Task: estimate the transition-state theory on rev-vdW-DF2//r2SCAN+rVV10 result for the reaction O-[C4H12NSi]* + Mo(NMe2)4 → O-Mo(NMe2)3* + [C4H12NSi]NMe2 (Mo(NMe2)4 = tetrakis(dimethylamido)molybdenum) at a full inhibitor layer of bis(dimethylamino)dimethylsilane (bound by SiMe2(NMe2)2 + H* → SiC4H12N* + C2H7N; 2.1 per nm²) on OH-terminated amorphous SiO2 (4.1 OH nm⁻²) (in-plane cell area 1.45 nm², pressure of the gas 10 Pa) (remark: not checked against measurements; from a constrained structure, not a true saddle; its electronic state is in doubt; one patch of a glass that a learned potential made; the slab has a lower form; with estimated vibrations).
Answer: log10 of the site-normalised net rate (s⁻¹) at 150 °C, parallel reactions not considered -35.5, log10 of the site-normalised net rate (s⁻¹) at 250 °C, parallel reactions not considered -29.7 and log10 of the site-normalised net rate (s⁻¹) at 350 °C, parallel reactions not considered -25.7

Q: What does transition-state theory on rev-vdW-DF2//r2SCAN+rVV10 give for the reaction [C4H9S]* + HfCpCl3 → Cl* + [C4H9S]Hf(C5H5)Cl2 (HfCpCl3 = trichloro(cyclopentadienyl)hafnium) at a full inhibitor layer of butanethiol (bound by BuSH → C4H9S* + ½ H2; 5.7 per nm²), less one molecule per cell, on bare Ru(0001) (1.57 nm² cell, gas at 10 Pa) (remark: not checked against measurements; from a constrained structure, not a true saddle; with estimated vibrations)?
A: The log10 of the site-normalised net rate (s⁻¹) at 150 °C, parallel reactions not considered is -17.0, the log10 of the site-normalised net rate (s⁻¹) at 250 °C, parallel reactions not considered is -14.1 and the log10 of the site-normalised net rate (s⁻¹) at 350 °C, parallel reactions not considered is -12.2.

Q: What does transition-state theory on rev-vdW-DF2//r2SCAN+rVV10 give for the reaction [C4H9S]* + HfCl4 → Cl* + [C4H9S]HfCl3 at a full inhibitor layer of butanethiol (bound by BuSH → C4H9S* + ½ H2; 5.9 per nm²), less one molecule per cell, on bare Cu(100) (1.01 nm² cell, gas at 10 Pa) (remark: not checked against measurements; from a constrained structure, not a true saddle; the reference layer relaxed to a lower form; the top may be a constrained point on the way into the layer; with estimated vibrations)?
A: The log10 of the site-normalised net rate (s⁻¹) at 150 °C, parallel reactions not considered is -6.8, the log10 of the site-normalised net rate (s⁻¹) at 250 °C, parallel reactions not considered is -5.4 and the log10 of the site-normalised net rate (s⁻¹) at 350 °C, parallel reactions not considered is -4.4.

Q: What does transition-state theory on rev-vdW-DF2//r2SCAN+rVV10 give for the reaction [C3H3N2]* + Ru(EtCp)2 → EtCp* + [C3H3N2]Ru(EtCp)* (Ru(EtCp)2 = bis(ethylcyclopentadienyl)ruthenium) at a full inhibitor layer of imidazole (bound by imidazole → C3H3N2* + ½ H2; 3.9 per nm²) on clean (100) surface of TiN (in-plane cell area 1.78 nm², pressure of the gas 10 Pa) (remark: not checked against measurements; from a constrained structure, not a true saddle; other bonds change too; the product can fall back, so it assumes a further step that takes 1 s; with estimated vibrations)?
A: The log10 of the site-normalised net rate (s⁻¹) at 150 °C, parallel reactions not considered is -11.5, the log10 of the site-normalised net rate (s⁻¹) at 250 °C, parallel reactions not considered is -10.6 and the log10 of the site-normalised net rate (s⁻¹) at 350 °C, parallel reactions not considered is -11.1.

Task: estimate the transition-state theory on ωB97M-V//r2SCAN+rVV10 result for the reaction O-H* + Mo(NtBu)2(NMe2)2 → O-Mo(NtBu)(NHtBu)(NMe2)2* (Mo(NtBu)2(NMe2)2 = bis(tert-butylimido)bis(dimethylamido)molybdenum) on amorphous HfO2 with 6.7 OH per nm² (2.39 nm² cell, gas at 10 Pa) (remark: r2SCAN+rVV10 missed its lab check on sticking probabilities; one patch of a glass that a learned potential made; the product can fall back, so it assumes a further step that takes 1 s; with estimated vibrations).
Answer: log10 of the site-normalised net rate (s⁻¹) at 150 °C, parallel reactions not considered 3.9, log10 of the site-normalised net rate (s⁻¹) at 250 °C, parallel reactions not considered 0.7, log10 of the site-normalised net rate (s⁻¹) at 350 °C, parallel reactions not considered -2.6 and log10 of the site-normalised net rate (s⁻¹) at 450 °C, parallel reactions not considered -5.0

Q: What does transition-state theory on optB88-vdW//r2SCAN+rVV10 give for the reaction C8H18O3P* + H* → C8H18 + HO3P* at a full inhibitor layer of octylphosphonic acid (bound by OctPO3H2 + NH2* → PC8H18O3* + NH3; 4.3 per nm²) on non-crystalline Si3N4 with 4.3 surface NH2 and 4.3 surface NH per square nanometer (A = 1.16 nm² per cell) (remark: r2SCAN+rVV10 missed its lab check on layers' densities and losses; its edge-sharing tetrahedra may be unusually reactive; one patch of a glass that a learned potential made; other bonds change too; the slab has a lower form)?
A: The log10 of the site-normalised net rate (s⁻¹) at 150 °C, parallel reactions not considered is -18.6, the log10 of the site-normalised net rate (s⁻¹) at 250 °C, parallel reactions not considered is -11.9, the log10 of the site-normalised net rate (s⁻¹) at 350 °C, parallel reactions not considered is -7.8 and the log10 of the site-normalised net rate (s⁻¹) at 450 °C, parallel reactions not considered is -4.8.

Q: What does transition-state theory on r2SCAN+rVV10 give for the reaction C6H5S* + H2O → PhSH + OH* at a full inhibitor layer of benzenethiol (bound by PhSH → C6H5S* + ½ H2; 2.0 per nm²) on bare W(110) (1.48 nm² cell, gas at 10 Pa) (remark: this method missed its lab check on layers' densities and losses; the loss may only thin the layer)?
A: The log10 of the site-normalised net rate (s⁻¹) at 150 °C, parallel reactions not considered is -35.4, the log10 of the site-normalised net rate (s⁻¹) at 250 °C, parallel reactions not considered is -27.1, the log10 of the site-normalised net rate (s⁻¹) at 350 °C, parallel reactions not considered is -21.5 and the log10 of the site-normalised net rate (s⁻¹) at 450 °C, parallel reactions not considered is -17.4.

Q: What does transition-state theory on r2SCAN+rVV10 give for the reaction Ru(tmm)(CO)3 → Ru(tmm)(CO)2* + CO* (Ru(tmm)(CO)3 = tricarbonyl(trimethylenemethane)ruthenium) at a full inhibitor layer of butanethiol (bound by BuSH → C4H9S* + ½ H2; 5.0 per nm²) on Mo(110) surface covered by half a monolayer of oxygen on triply coordinated sites in a (2×1) pattern (in-plane cell area 1.82 nm², pressure of the gas 10 Pa) (remark: not checked against measurements; a higher saddle may lie on the way; with estimated vibrations)?
A: The log10 of the site-normalised net rate (s⁻¹) at 150 °C, parallel reactions not considered is -32.9, the log10 of the site-normalised net rate (s⁻¹) at 250 °C, parallel reactions not considered is -26.9 and the log10 of the site-normalised net rate (s⁻¹) at 350 °C, parallel reactions not considered is -23.1.

Task: estimate the transition-state theory on optB88-vdW//r2SCAN+rVV10 result for the reaction Ru(tmm)(CO)3 → Ru(tmm)(CO)2* + CO (Ru(tmm)(CO)3 = tricarbonyl(trimethylenemethane)ruthenium) at a full inhibitor layer of butanethiol (bound by BuSH + OH* → C4H9S* + H2O; 5.7 per nm²) on model of the native oxide film on cobalt, wurtzite CoO(0001) with bridging OH at a surface density of 5.7 nm⁻² (in-plane cell area 1.40 nm², pressure of the gas 10 Pa) (remark: not checked against measurements; a structure isn't fully relaxed; from a constrained structure, not a true saddle; the final products' energy is unknown; this method nearly closes the oxide's gap; with estimated vibrations).
Answer: log10 of the site-normalised net rate (s⁻¹) at 150 °C, parallel reactions not considered -86.7, log10 of the site-normalised net rate (s⁻¹) at 250 °C, parallel reactions not considered -70.2 and log10 of the site-normalised net rate (s⁻¹) at 350 °C, parallel reactions not considered -59.1

Q: What does transition-state theory on r2SCAN+rVV10 give for the reaction [C4H9S]* + Hf(NMe2)4 → NMe2* + [C4H9S]Hf(NMe2)3 (Hf(NMe2)4 = tetrakis(dimethylamido)hafnium) at a full inhibitor layer of butanethiol (bound by BuSH → C4H9S* + H*; 3.6 per nm²), less one molecule per cell, on bare CoSi2(111), ending in a Si-Co-Si trilayer (1.10 nm² cell, gas at 10 Pa) (remark: not checked against measurements; with estimated vibrations)?
A: The log10 of the site-normalised net rate (s⁻¹) at 150 °C, parallel reactions not considered is -12.2, the log10 of the site-normalised net rate (s⁻¹) at 250 °C, parallel reactions not considered is -11.4 and the log10 of the site-normalised net rate (s⁻¹) at 350 °C, parallel reactions not considered is -10.8.